tetragonal PtRh3 in No. 123, (1 1 0) surface plane, film thickness 3.8 Å / TASK / theoretical bandgap: 0.00 eV
Na4MoN2O2 in P-1 / r²SCAN / volume: 14.8 Å³ per atom